First-principles data

We ran r²SCAN+rVV10 on a freestanding (100)-oriented HfO2 thin film 6 cation layers thick, cut from the ferroelectric orthorhombic Pca2_1 phase (polar along c, 1×2 lateral cell, bare faces, Al–F co-doping (1 Al for Hf, 1 F for O) per 51 Å², at the outermost cation layer) (remark: not checked against measurements; the k-mesh can miss a band edge) and found that its dopant-side surface ionization potential is 8.44 eV, its ionization energy at the surface far from the dopants is 7.67 eV, its electron affinity of the surface near the dopants is 4.14 eV, its electron affinity of the far surface is 3.37 eV and its calculated E_gap (counting any surface states) is 4.30 eV. We ran ωB97M-V/C-PCM//B3LYP-D4 on the aqueous cleavage of the Ge-N bond of GeF3-NHGe(OH)3 (a cluster model of the oxidised surface of a nitride of Ge) by F⁻ (3 further explicit waters, etchant at 1 mol/L, associative path) (remark: this method missed its lab check) and found that its Gibbs energy of activation Δ‡G for TS1 measured from the isolated reactants (formation of the Ge-F bond, 25 °C) is 13.0 kJ mol⁻¹, its relative Gibbs energy of intermediate 1 (adduct, 25 °C, separated reactants = 0) is -64.4 kJ mol⁻¹, its Gibbs free energy change ΔG on going from the separated reactants to the second TS (Ge–O bond formation) at 25 °C is -53.0 kJ mol⁻¹, its G(INT2, adduct) − G(separated reactants) at 25 °C is -63.1 kJ mol⁻¹, its free energy of the third transition state (3 hydrogen transfers) relative to the isolated reactants at 25 °C is -34.5 kJ mol⁻¹ and its ΔG(INT3, adduct) vs. separated reactants at 25 °C is -110.3 kJ mol⁻¹. When attack by H2PO4⁻(aq) on the SiON model cluster Si(OSiH3)2(NH2)-NHSiH3 with rupture of the Si–N bond (microsolvated by 3 extra waters, 1 mol/L etchant, associative route) is calculated with ωB97M-V/SMD//B3LYP-D4 (remark: this method missed its lab check), the reactant complex (RC) electronic energy relative to infinitely separated reactants is -43.8 kJ mol⁻¹, the relative electronic energy of the first intermediate (adduct, separated reactants = 0) is -102.5 kJ mol⁻¹, the second-step (H transfer) transition-state electronic energy relative to the reactants at infinite separation is -46.7 kJ mol⁻¹, the electronic energy ΔE of intermediate 2 (adduct) referenced to the free reactants is -74.3 kJ mol⁻¹, the electronic energy of TS3 (Si-N bond cleavage) relative to the separated reactants is -50.8 kJ mol⁻¹ and the ΔE_elec of the product complex vs. separated reactants is -122.4 kJ mol⁻¹. When a substitutional N impurity at the O site (N(O)) in rhombohedral AlLaO3 (N↑ − N↓ equivalent to 1 μB at q = +4 and 0 μB at q = +3) is calculated with HISS (remark: it has rearranged away from the named sites; such values missed their lab check), the reorganisation energy λ for q = +4, starting at the q = +3 equilibrium geometry is 1.52 eV, the Huang-Rhys parameter for charge state +4, from the relaxed geometry of charge state +3 is 42, the effective vibrational energy ħΩ of the charge +4 state along the +4/+3 configuration coordinate is 32 meV, the reorganisation energy λ for q = +3, starting at the q = +4 equilibrium geometry is 1.81 eV, the Huang-Rhys parameter for charge state +3, from the relaxed geometry of charge state +4 is 39 and the effective vibrational energy ħΩ of the charge +3 state along the +4/+3 configuration coordinate is 42 meV. We ran rev-vdW-DF2 on RuCl4 adsorbed on Ru(0001) already carrying 5.9 Cl adatoms per square nanometre (1.02 nm² surface supercell) (remark: this method missed its lab check on clean surfaces; an adsorbed state may be short-lived; it may split as it lands) and found that its ΔΔE_ads vs. clean surface (positive = weaker binding) is 3.24 eV. When a substitutional Ag impurity at the Ti site (Ag(Ti)) in tetragonal O3PbTi is calculated with DD-RSH-CAM (remark: this charge state isn't settled), the Ag–O nearest-neighbour bond length for charge +3 is 1.94 Å, the off-center displacement of Ag (charge state +3) is 0.27 Å, the Ag–O nearest-neighbour bond length for charge -1 is 2.12 Å, the off-center displacement of Ag (charge state -1) is 0.09 Å, the Ag–O nearest-neighbour bond length for charge -2 is 2.13 Å and the off-center displacement of Ag (charge state -2) is 0.04 Å. When Ca on Ga's site next to P on N's site in wurtzite GaN (P63mc) (charge 0, spin 1/2, about C3v symmetry, nucleus: Ga with 4 N at 1.91 to 2.01 Å, 5.11 Å from the atom with the most spin, mean of 3 alike) is calculated with DD-PBE0 on HSE06 geometries, the ⁶⁹Ga quadrupolar coupling constant C_Q is 13.7 MHz and the local spin population from Voronoi analysis is 0.001 electrons. We ran r²SCAN+rVV10 on a C atom (in C4H13HfN2O; bonded to 3 H and N; one of 4 alike) of the adsorbed product of the step O-Hf(NMe2)3* + H2O → O-Hf(NMe2)2(OH)* + HNMe2 (earlier: Hf(NMe2)4 binds at O-H and loses NMe2 as HNMe2) on (0001) face of hexagonal-phase La2O3 after hydroxylation, with OH at an areal density of 10.0 nm⁻² (coverage 0.83 × 10¹⁴ cm⁻²) (remark: one of several forms of this termination; the surface is metastable, as it has a lower form; the product may have lower forms) and found that its smallest bond length d(C–H) is 1.09 Å, its maximum C–H bond length is 1.11 Å, its bonded C–N distance is 1.45 Å and its z coordinate relative to the highest non-hydrogen atom of the slab without adsorbate is 2.3 Å. When Zn-doped γ-InSe (space group R3m), 6.25% Zn on the In sublattice, 1.1×10²¹ cm⁻³ (bulk layered crystal, periodic neutral dopants, site beside 3 Se and 1 In (lower half of its layer, along z), undoped r2SCAN+rVV10 lattice, site symmetry 3m, no SOC) is calculated with TASK on r²SCAN+rVV10 geometries (remark: not checked against measurements; another form is close in energy, and other methods may prefer it), the E_V − E_F (undoped host with the same number of holes in jellium) is 0.481 eV. When interstitial P in rhombohedral BaTiO3 (R3m) (in the growth that favours it most, with chemical potentials relative to the elements of -0.31 eV for P) is calculated with r²SCAN with HSE06 band edges (remark: a lower state may be missing; not checked against measurements), the formation energy in the +4 charge state with the Fermi level at the valence band maximum is -5.15 eV, the formation energy in the +3 charge state with the Fermi level at the valence band maximum is -4.46 eV and the formation energy with the Fermi level at midgap is 1.47 eV. We ran RPBE on rescaled r²SCAN geometries on a self-supporting film (orientation (110), thickness 0.78 nm) of NTa (Fm-3m, #225) (5-layer slab) (remark: this method missed its lab check on elements' work functions) and found that its work function is 3.96 eV. When two WSSe layers sliding from AbA BcB to AbA CaC stacking, the top one S-W-Se and the bottom one Se-W-S from below (+4% equibiaxial strain, bottom-up stacking notation, uppercase anions) is calculated with LDA (remark: the same calculation in r2SCAN+rVV10 missed its lab check), the shear DW width (FK model) is 3.31 nm. We ran r²SCAN+rVV10 on one Al adatom on strained Au(111) (ε_xx = ε_yy = +3%) and found that its nearest-neighbor Au distance at the saddle point of the minimum-barrier hop is 2.38 Å, its elevation above the unadsorbed surface's outermost atom at the activated state of the easiest hop is 1.44 Å, its QTAIM (Bader) charge at the saddle point of the lowest-barrier hop is 1.50 e and its adatom local spin magnetic moment, magnitude, by Hirshfeld analysis at the saddle of the minimum-barrier hop is 0.00 μB. When a substitutional Au impurity at the Al site (Au(Al)) in AlAs4In3 (P-43m, #215) (ordered alloy, under the most favorable growth conditions for the defect, Δμ_Au = 0 eV and Δμ_Al = -1.19 eV relative to the elemental phases) is calculated with r²SCAN+rVV10 with HSE06 band edges (remark: not checked against measurements), the formation energy in the -1 charge state with the Fermi level at the valence band maximum is 2.12 eV and the formation energy in the -2 charge state with the Fermi level at the valence band maximum is 2.97 eV. We ran r2SCAN on an As vacancy near the interface of pseudomorphic Al0.25Ga0.75As on GaAs(001) (3.5 Å into the GaAs from interface 1, site bonded to 4 Ga) (remark: one site in one model; the defect moves or rebonds away from this site; not converged with the cell's size; the same calculation in HSE06 missed its lab check) and found that its effective U for charge state -1 is 0.32 eV and its effective U for charge state -2 is -0.24 eV. We ran harmonic transition-state theory on r²SCAN+rVV10//rev-vdW-DF2 on the reaction Ru(EtCp)* + H* → Ru* + EtCpH* on Al/Ru-terminated RuAl(110) (EtCpH: 1-ethylcyclopentadiene) (remark: the same calculation in rev-vdW-DF2 missed its lab check on barriers; DFT didn't follow the whole path; the slab's lower magnetic state isn't used) and found that its 200 °C forward rate constant per site at unit coverages, log10(k/s⁻¹) is -12.0, its 300 °C forward rate constant per site at unit coverages, log10(k/s⁻¹) is -7.8, its 400 °C forward rate constant per site at unit coverages, log10(k/s⁻¹) is -4.8 and its log10(k_rev/s⁻¹) at 300 °C, per site at unit coverages is 7.5. When the band of the N-H stretch of hydrogen-bonded NH2 bonded to Hf and Si (one mode per cell) at the reacting site after the step N-H* + HfBr4 → N-HfBr3* + HBr on β-phase Si3N4 (0001) surface with areal densities of 6.0 NH2/nm² and 6.0 NH/nm² (1.5 nm² supercell) is calculated with rev-vdW-DF2 (remark: the product may have lower forms), the average length of the stretching bonds is 1.044 Å. When a Ga atom (bonded to 4 O; 3.34 Å from the defect) at interstitial H (charge +1; as a hydroxyl; nearest metals In at 2.5 Å, In at 2.5 Å, In at 2.6 Å, In at 3.1 Å and Ga at 3.3 Å) in In-Ga-Zn oxide (amorphous, 3:2:1 metal atomic ratio) is calculated with HSE06 on r²SCAN geometries (remark: such values missed their lab check; a learned potential made the glass), the NQCC C_Q for Ga-71 is 22.1 MHz. We ran RPBE//rev-vdW-DF2 on the reaction CH3OH* → CH3* + OH* on Rh(111) precovered with 1.9 (Cp) per nm² (1.57 nm² cell) (remark: a lower path, on which other bonds change too, may exist; it binds differently on the clean surface; the clean surface's cell may differ in width) and found that its change in transition-state energy from the clean surface, with both energies relative to the gas is 0.36 eV. We ran HSE06 on r²SCAN geometries on Ag dopant on the Si lattice site at the Shockley partial with 90° between its line and Burgers vector in Si (Fd-3m, #227) (Burgers vector 1/6⟨112⟩, line along ⟨110⟩, glide plane (111), core structure: glide set, with the double-period reconstruction, one defect per 15.4 Å of line) (remark: the same calculation in r2SCAN missed its lab check) and found that its binding energy to the dislocation (positive = attractive) for a mid-gap Fermi level, charge state -1 at the core and 0 in the bulk is 1.38 eV, its segregation energy to the dislocation for charge state +1, sign chosen so that positive means attraction is 1.31 eV, its segregation energy to the dislocation for charge state 0, sign chosen so that positive means attraction is 1.20 eV and its segregation energy to the dislocation for charge state -1, sign chosen so that positive means attraction is 1.58 eV. We ran r²SCAN with HSE06 band edges on Co on Ti's site in Pb2ZrTiO6 (R3m) (remark: this method missed its lab check on levels) and found that its E_ZPL (electron capture, initial charge 0) is 3.00 eV, its Franck–Condon shift for electron capture at charge 0 is 0.62 eV, its mean phonon energy E_ph for capture of an electron by the 0 charge state is 67 meV, its lower bound on the Huang–Rhys factor S for electron capture in charge state 0 is 9.3, its classical barrier for electron capture by multiphonon emission at a center of charge 0 is 2.30 eV and its emission bandwidth at 300 K for electron capture by a center of charge 0 is 0.51 eV. When Si3H8* → SiH3SiHSiH3* + H* on the Si-terminated Mo3Si(110) surface with 3.0 CO/nm² preadsorbed (1.35 nm² surface supercell) is calculated with optB88-vdW//rev-vdW-DF2 (remark: the same calculation in rev-vdW-DF2 missed its lab check on clean surfaces' barriers; an adsorbate has partly split), the reverse reaction barrier with respect to separately adsorbed products is 0.67 eV. When the reaction Bi (adatom) + P (top layer) → Bi (top layer) + P (adatom) (incorporation of an adatom) on InP(110) surface without adsorbates (surface cell area 1.47 nm²) is calculated with rev-vdW-DF2//r²SCAN+rVV10 (remark: not checked against measurements), the incorporation energy E_inc, negative for favourable incorporation is 0.50 eV. We ran PBE0-D3(BJ)/SMD//B3LYP-D4 on the aqueous cleavage of the Si-O bond of SiF3-OSi(OH)3 (a cluster model of SiO2) by F⁻ (2 further explicit waters, etchant at 1 mol/L, associative path) (remark: this method missed its lab check) and found that its ΔG_PC relative to isolated reactants (T = 25 °C) is -44.0 kJ mol⁻¹.